{"compound": "PbCl2-type BaBrCl", "space_group": "Pnma", "method": "r2SCAN, of the electrons alone, at long wavelengths", "refractive index anisotropy (Δn)": 0.006, "index of refraction": 1.826}
{"compound": "Tl3SbS3", "space_group": "R3m", "method": "r2SCAN, of the electrons alone, at long wavelengths", "refractive index anisotropy (Δn)": 0.528, "index of refraction": 3.222}
{"compound": "TlTaBr6", "space_group": "C2/c", "method": "r2SCAN, of the electrons alone, at long wavelengths", "refractive index anisotropy (Δn)": 0.118, "index of refraction": 2.237}
{"compound": "anatase-type SnO2", "method": "r2SCAN, of the electrons alone", "refractive index anisotropy (Δn)": 0.031, "index of refraction": 1.937, "experiment": "SnO2 (cassiterite, P42/mnm): size of the birefringence 0.096 (at 589 nm, mean value, natural mineral); SnO2 (rutile, P42/mnm): refractive index 2.006"}
{"compound": "K3Au3P2", "space_group": "R-3m", "method": "r2SCAN, of the electrons alone, at long wavelengths", "refractive index anisotropy (Δn)": 0.744, "index of refraction": 2.810}
{"compound": "berlinite (AlPO4)", "space_group": "P3121", "method": "r2SCAN, of the electrons alone, at long wavelengths", "refractive index anisotropy (Δn)": 0.009, "index of refraction": 1.537, "experiment": "refractive index 1.529 (berlinite, hexagonal, at 589 nm)"}
{"compound": "KNaPdTe2", "space_group": "Cmc21", "method": "r2SCAN, of the electrons alone", "refractive index anisotropy (Δn)": 1.237}
{"compound": "tetragonal CsAuBr3 perovskite", "method": "r2SCAN, of the electrons alone, at long wavelengths", "refractive index anisotropy (Δn)": 1.960, "index of refraction": 3.480}